compound & symmetry & theory & remark & highest optical phonon frequency at Γ [cm^-1] \\
\hline
calcium zinc oxide (CaZn2O3) & I4/mmm, tetragonal & SevenNet-0 (machine-learned potential) & without LO-TO splitting & 523 \\
Hf2ZrTiN4 & I4/mmm & PET-OMat-S (machine-learned potential) & without LO-TO splitting & 522 \\